Calculated properties

crystal	system	method	remark	result
Al-terminated C2/m CuAl(001) with one adsorbed Cl atom per cell	cut with its top layer 0.22 Å above the next (Al) layer, termination variant 1, 146 Å² surface cell, cell with β = 125°	DFT-r2SCAN	the bare face reconstructs in this cell	mean Al-Cl bond length at the interface with the substrate, added-atom bonds only 2.15 Å
Cl-covered RuAl(110) (CsCl structure type), 4.0 Cl atoms nm⁻², random deposition followed by annealing	mean of 2 realizations, slab cross-section 101 Å²	DFT-r2SCAN	-	mean Al-Cl bond length at the interface with the substrate, added-atom bonds only 2.38 Å; mean Ru-Cl bond length at the interface with the substrate, added-atom bonds only 2.47 Å
P-3m1 Pt2Al3(01-12) with one adsorbed Cl atom per cell	surface area per cell: 151 Å²	DFT-r2SCAN	-	mean Al-Cl bond length at the interface with the substrate, added-atom bonds only 2.32 Å
L10 TiAl(111) with one adsorbed Cl atom per cell	surface area per cell: 111 Å²	DFT-r2SCAN	-	mean Al-Cl bond length at the interface with the substrate, added-atom bonds only 2.70 Å; mean Ti-Cl bond length at the interface with the substrate, added-atom bonds only 2.45 Å